DFT results

According to PET-MAD-S 1.6 (machine-learned potential), Ga₂NSi₂Y₂ in I4/mmm has a V/N of 18.1 Å³ per atom.